Simulation summary

According to ωB97M-V//ωB97X-D3(BJ), the reaction HfCl(g) → Hf(g) + Cl(g) (remark: not checked against measurements; an atom's spin-orbit lowering may be too small) has a dissociation energy at 0 K of 5.08 eV. According to B2GP-PLYP-D3(BJ)//ωB97X-D3(BJ), the gas-phase dissociation W(tBu)Cl5 → W(tBu)Cl4 + Cl (remark: not checked against measurements) has a dissociation energy at 0 K of 2.08 eV. At the PBE0-D3(BJ)//ωB97X-D3(BJ) level, the gas-phase dissociation Mo(O)H2 → MoH2 + O (remark: not checked against measurements) shows a dissociation energy at 0 K of 6.16 eV. According to CCSD(T)//ωB97X-D3(BJ), the dissociation of gaseous (CF3)2C=CH2 into (CF3)2CCH and H (parent molecule: hexafluoroisobutene) (remark: not checked against measurements) has a dissociation energy at 0 K of 4.86 eV. According to B2GP-PLYP-D3(BJ)//ωB97X-D3(BJ), the gas-phase dissociation MeCpH → C5H5 (SMILES [C]1=CC=CC1) + CH3 (parent molecule: 1-methylcyclopentadiene) (remark: not checked against measurements) has a dissociation energy at 0 K of 4.58 eV. At the ωB97M-V//ωB97X-D3(BJ) level, the gas-phase dissociation ZnCl(OEt) → Zn(OEt) + Cl (remark: not checked against measurements) shows a dissociation energy at 0 K of 4.51 eV. At the PBE0-D3(BJ)//ωB97X-D3(BJ) level, the gas-phase dissociation GeH2(iPr) → GeH(iPr) + H (remark: not checked against measurements) shows a dissociation energy at 0 K of 2.42 eV. At the PBE0-D3(BJ)//ωB97X-D3(BJ) level, the gas-phase dissociation Mo(cod)(CO)3 → Mo(cod)(CO)2 + CO (cod: 1,5-cyclooctadiene) (remark: not checked against measurements) shows a dissociation energy at 0 K of 2.06 eV. At the r2SCAN-D4//ωB97X-D3(BJ) level, the gas-phase dissociation CF3COOH → CF2C(O)OH + F (parent molecule: trifluoroacetic acid) (remark: not checked against measurements) shows a dissociation energy at 0 K of 4.82 eV. According to PBE0-D3(BJ)//ωB97X-D3(BJ), the gas-phase dissociation CH2FCHF2 → CHF2CHF + H (parent molecule: 1,1,2-trifluoroethane) (remark: not checked against measurements) has a dissociation energy at 0 K of 4.10 eV. According to ωB97M-V//ωB97X-D3(BJ), the gas-phase dissociation EtPO3H2 → CH3CH2PO2OH + H (parent molecule: ethylphosphonic acid) (remark: not checked against measurements) has a dissociation energy at 0 K of 4.85 eV. At the r2SCAN-D4//ωB97X-D3(BJ) level, the gas-phase dissociation SiH2F(NsBu2) → SiHF(NsBu2) + H (remark: not checked against measurements) shows a dissociation energy at 0 K of 3.81 eV. According to CCSD(T)//ωB97X-D3(BJ), the gas-phase dissociation MnBr(CO)2 → Mn(CO)2 + Br (remark: not checked against measurements; spin-contaminated) has a dissociation energy at 0 K of 3.71 eV. According to PBE0-D3(BJ)//ωB97X-D3(BJ), As(NH2)3(g) dissociating to As(NH2)2(g) and NH2(g) (remark: not checked against measurements) has a dissociation energy at 0 K of 2.90 eV. At the PBE0-D3(BJ)//ωB97X-D3(BJ) level, the gas-phase dissociation W(CO)(NO) → W(CO) + NO (remark: not checked against measurements; a ground state's spin is unsure) shows a dissociation energy at 0 K of 3.48 eV. At the r2SCAN-D4//ωB97X-D3(BJ) level, the unimolecular decomposition of MoCl2Br2(g) to MoClBr2(g) and Cl(g) (remark: not checked against measurements) shows a dissociation energy at 0 K of 3.69 eV. According to PBE0-D3(BJ)//ωB97X-D3(BJ), Mn(OH)2(g) dissociating to Mn(OH)(g) and OH(g) (remark: not checked against measurements) has a dissociation energy at 0 K of 4.24 eV. At the ωB97M-V//ωB97X-D3(BJ) level, the gas-phase dissociation NiCl2(NH3) → NiCl2 + NH3 (remark: not checked against measurements) shows a dissociation energy at 0 K of 1.18 eV. According to CCSD(T)//ωB97X-D3(BJ), the gas-phase dissociation ZnF(NH2) → Zn(NH2) + F (remark: not checked against measurements) has a dissociation energy at 0 K of 5.52 eV. At the CCSD(T)//ωB97X-D3(BJ) level, the gas-phase dissociation GaCl(OEt) → GaCl + OEt (remark: not checked against measurements; a structure keeps a stray imaginary mode) shows a dissociation energy at 0 K of 1.51 eV. At the PBE0-D3(BJ)//ωB97X-D3(BJ) level, the gas-phase dissociation BMe2Et → BMe2 + C2H5 (remark: not checked against measurements) shows a dissociation energy at 0 K of 4.10 eV. At the CCSD(T)//ωB97X-D3(BJ) level, the unimolecular decomposition of NiBr(NH2)(g) to Ni(NH2)(g) and Br(g) (remark: not checked against measurements; spin-contaminated) shows a dissociation energy at 0 K of 3.62 eV. At the B2GP-PLYP-D3(BJ)//ωB97X-D3(BJ) level, the unimolecular decomposition of HOCH2CH2OH(g) to HOCH2CH2O(g) and H(g) (parent molecule: ethylene glycol) (remark: not checked against measurements) shows a dissociation energy at 0 K of 4.37 eV. At the PBE0-D3(BJ)//ωB97X-D3(BJ) level, the gas-phase dissociation Rh(NH2)(chd) → Rh(chd) + NH2 (chd: 1,3-cyclohexadiene) (remark: not checked against measurements) shows a dissociation energy at 0 K of 3.51 eV. At the B2GP-PLYP-D3(BJ)//ωB97X-D3(BJ) level, the gas-phase dissociation InF3(CO) → InF2(CO) + F (remark: not checked against measurements) shows a dissociation energy at 0 K of 4.57 eV. At the B2GP-PLYP-D3(BJ)//ωB97X-D3(BJ) level, the gas-phase dissociation InBr3(thf) → InBr3 + THF (thf: tetrahydrofuran) (remark: not checked against measurements) shows a dissociation energy at 0 K of 1.17 eV. At the r2SCAN-D4//ωB97X-D3(BJ) level, the gas-phase dissociation FeO(OH) → FeO + OH (remark: not checked against measurements; the double hybrid and the other functionals disagree; a ground state's spin is unsure) shows a dissociation energy at 0 K of 3.79 eV. At the r2SCAN-D4//ωB97X-D3(BJ) level, the gas-phase dissociation InMe2(NC4H8) → InMe(NC4H8) + CH3 (ligand: pyrrolidino) (remark: not checked against measurements) shows a dissociation energy at 0 K of 2.44 eV. At the PBE0-D3(BJ)//ωB97X-D3(BJ) level, the unimolecular decomposition of FeI2(CO)2(g) to FeI(CO)2(g) and I(g) (remark: not checked against measurements; a ground state's spin is unsure) shows a dissociation energy at 0 K of 2.06 eV. At the PBE0-D3(BJ)//ωB97X-D3(BJ) level, Si2H4(g) dissociating to SiH2(g) + SiH2(g) (parent molecule: disilene) (remark: not checked against measurements) shows a dissociation energy at 0 K of 2.82 eV. At the r2SCAN-D4//ωB97X-D3(BJ) level, the gas-phase dissociation CuH(acac) → Cu(acac) + H (acac: acetylacetonato) (remark: not checked against measurements; the double hybrid and the other functionals disagree) shows a dissociation energy at 0 K of 2.25 eV. At the CCSD(T)//ωB97X-D3(BJ) level, the unimolecular decomposition of OsS2(g) to OsS(g) and S(g) (remark: not checked against measurements; some of this molecule's thresholds have a large triples correction) shows a dissociation energy at 0 K of 4.89 eV.